| Formula | Symmetry | Case | Functional | Remark | Result |
|---|---|---|---|---|---|
| 2-atom Zn nucleus on a substrate-free MoS2 monolayer with one S vacancy for every 16 top S sites | - | lowest-energy geometry found, no chemical reaction with the support | rev-vdW-DF2 | the same calculation in r2SCAN+rVV10 missed its lab check; each separated part has a vacancy of its own; a cluster changed between flat and heaped in this method; the flat form isn't level | binding energy per atom against isolated adatoms (positive if bound) 0.13 eV; energy to detach one atom as an isolated adatom 0.27 eV |
| beta-Ga2O3 | C2/m, #12 | strontium incorporated on the gallium sublattice, gallium site having 6 oxygen neighbours, mean distance 2.00 Å, excess of spin-up over spin-down worth 2 μB at charge +1 and 1 μB at charge 0, charge 0 relaxed to a metastable form | HSE06 hybrid DFT | the same atoms are lower as another defect; the carrier changes its orbital on the way; from an extrapolated curve; such barriers missed their lab check, and real ones can be far lower | classical capture barrier from the configuration-coordinate curves (electron capture at charge +1) 0.88 eV; Marcus capture barrier (electron capture at charge +1) 1.25 eV |
| a-Y2Si2O7 | - | one Kr atom, guest stationary in the most stable position of one cell, its centre 2.5 Å from the nearest atom of the empty glass, nearest guest–host pair Kr–O at 2.76 Å | r2SCAN+rVV10 | a learned potential made the glass | Bader charge of Kr 0.01 e; largest displacement of an atom of the glass 0.32 Å; strain energy of the glass 0.37 eV |
| the gas-phase silylation Ni(dmap)2 + Si2H6 → Ni(SiH3)(dmap) + SiH3OCH(CH2N(CH3)2)(CH3) | - | dmap: 1-dimethylamino-2-propoxide | ωB97X-D3(BJ) | - | transition-state entropy at 298 K and 1 bar (relative to the separated reactants, triplet path) -177.1 J/(mol K); zero-point contribution to the transition-state enthalpy (relative to the separated reactants, triplet path) 8.4 kJ/mol |
| hydroxylated α-Al2O3(0001), with 15.3 bridging OH per nm² | - | reaction O-H* + SnCl4 → O-SnCl3* + HCl (first ligand exchange), 1.37 nm² cell | rev-vdW-DF2//r2SCAN+rVV10 | r2SCAN+rVV10 missed its lab check on barriers | activation barrier (from the adsorbed state) 0.69 eV; transition-state energy (relative to the separated reactants) -0.58 eV; reverse barrier (from the adsorbed products) 0.31 eV; overall barrier (largest rise from any state to a later one, desorption included) 0.81 eV |
| W_Zn near the a-HfO2/a-InGaZn4O7 interface | - | depth in a-HfO2 = 0.3 Å, relative to interface 1 | HISS | one site in one model; shallow levels aren't counted; includes a wider rearrangement of the stack | stable charge with the Fermi level at the VBM of amorphous InGaZn4O7 4 e; stable charge with the Fermi level at the CBM of amorphous InGaZn4O7 3 e |
| α-cristobalite SiO2(101) with a single-silanol density of 4.9 nm⁻² | - | band of the bend of OH bonded to Si (mixed with the Si-O stretch of OH bonded to Si; bend of OH bonded to B; the highest in wavenumber of 3 such; 2 modes per cell) at the reacting site before the step B-O-H* + HfCl4 → B-O-HfCl3* + HCl (earlier: BCl3 binds at O-H and loses Cl as HCl, then H2O replaces the grafted group's Cl with OH, releasing HCl (twice)), in-plane cell area of 1.6 nm² | r2SCAN+rVV10 | not checked against measurements | infrared intensity (per cell, field normal to the surface) 32 km/mol |
| cubic Ir | Fm-3m, #225 | O-S pair (both atoms off-center substitutionals on Ir sites), 108 sites, O–S distance 2.92 Å, site-to-site distance 2.72 Å, zero shared host neighbours, O 3-fold and S 4-fold coordinated by Ir | r2SCAN meta-GGA | - | change in the relaxation volume on pairing 0.1 Å³; largest displacement of a host atom 0.13 Å; Bader charge of O -0.80 e; shortest O-Ir distance 1.99 Å; displacement of O off the lattice site 1.07 Å; Bader charge of S -0.18 e |